When bismuth replacing sulfur (site 3 of 3) in Hf2TiS3Se3 (P3m1) (1 in 12) is calculated with PBE+D3(BJ), the lattice constant a is 3.611 Å, the c-axis length is 17.63 Å, the average of the 3 shortest interatomic distances from the doping site is 2.880 Å and the relative variation of the volume per atom is 1.521 %.
When neutral interstitial zinc in ordered Mg0.5Zn0.5Se (P3m1) (36-atom cell, from the pure elements) is calculated with MACE-MPA-0 (machine-learned potential), the defect formation energy is 1.71 eV.
We ran PBE+D3(BJ) on ordered Cd0.5Zn0.5Te (R3m) and found that its ΔHf is -0.25 eV/atom.
When a neutral O vacancy (site 3 of 4) in HfSn2GeO8 (Cmm2) (24-atom cell) is calculated with HSE06@PBE, the computed widest DOS gap near the Fermi level EF is 2.920 eV and the computed occupied-unoccupied gap is 2.920 eV.
When B3 AlP is calculated with GFN1-xTB (tight binding), the Hill-averaged shear modulus GH is 36.68 GPa, the Young's modulus E in the Hill approximation is 92.86 GPa, the elastic stiffness c11 is 99.19 GPa, the elastic stiffness c12 is 49.50 GPa, the elastic stiffness c44 is 47.64 GPa and the maximum zone-centre vibrational frequency of the computational cell is 368.5 cm^-1.
When W substituting for Nb in TiNbGe2Si2 (C2) (16.7% W) is calculated with GGA-PBEsol, the DOS within ~0.4 eV of EF is 0.329 states/eV per atom.
When ordered Sc0.25In0.25Al0.5N (P2/m) is calculated with GGA-PBEsol, the bulk modulus B is 223 GPa.
We ran rSCAN on a (11-20)-oriented ordered Ga0.5Al0.5N surface (R-3m) (7.3 Å film) (remark: doubtful: it includes the strain energy of another functional's geometry) and found that its surface energy γ is 2.76 J/m².
When a 2D sheet of Janus SnSSe (1 layer) is calculated with rev-vdW-DF2, the ΔHf is -0.34 eV/atom.
We ran PBE+D3(BJ) on TaSnS4 (P2/m) and found that its ΔHf is -0.81 eV/atom.
We ran PET-OMAD-S+D3(BJ) (machine-learned potential) on ordered Cd0.5Zn0.5Cl2 (C2/m) and found that its cell volume per atom is 21.6 Å³/atom.
When zinc replacing aluminum (next to 9 Al and 3 Nb) in NbMoAl10 (R-3) (10% Zn) is calculated with GGA-PBEsol, the DOS within ~0.4 eV of EF is 0.404 states/eV per atom.
We ran AM05 on zinc replacing iron (site 1 of 2) in Fe2CoPt2Ni3 (C2/m) (25% Zn) and found that its DOS within ~0.4 eV of EF is 0.976 states/eV per atom, its spin polarisation near the Fermi level is -50.98 %, its total spin magnetic moment of the cell is 16.83 μB and its largest local magnetic moment (spin contribution) is 2.914 μB.
When a (010)-oriented GeSi2N4 surface (P2_1/m) (5.9 Å film) is calculated with HSE, the computed smallest valence-to-conduction band gap at the same k-point is 2.837 eV.
When TiCl4 (P2/c) is calculated with HSE, the computed energy gap is 3.67 eV.
We ran rev-vdW-DF2 on Hf2ZrTiCl16 (P1) (remark: doubtful) and found that its hole effective mass mh* harmonically averaged over directions is 1.907 m₀.